DFT results

r²SCAN, averaged at 300 K, over all directions predicts that Ag3Zn8AuSc4O16 in P-3m1 has a mean hole mass of 2.13 mₑ.
r²SCAN gives NaMgZnBeScSe<sub>5</sub> in R3m, rhombohedral a volume of 22.5 Å³/atom.
r²SCAN predicts that MgPt<sub>5</sub>Si in P4/mmm, tetragonal has a density of 15.77 g/cm³, an energy above competing phases of 95 meV/atom, a cohesive energy of 5.58 eV/atom and a states at Fermi level of 0.68 per eV per atom.
r²SCAN+rVV10 predicts that KCuSnTe<sub>2</sub> in Pnma, orthorhombic has a formation energy of -0.48 eV/atom.
HSE06+D3 predicts that Ni<sub>4</sub>RhGaAl<sub>4</sub> in R3m, rhombohedral has a formation energy of -0.83 eV/atom.
HSE06 predicts that PbMg<sub>38</sub>O<sub>39</sub> in I4/m, tetragonal has a theoretical band gap of 4.16 eV.
r²SCAN gives the (100) surface of ZnSiN2 in P41212 an ionization energy of 5.54 eV.
rev-vdW-DF2 gives Cs<sub>3</sub>Li<sub>2</sub>GeAs<sub>3</sub> in C2/m, monoclinic a theoretical band gap of 0.87 eV.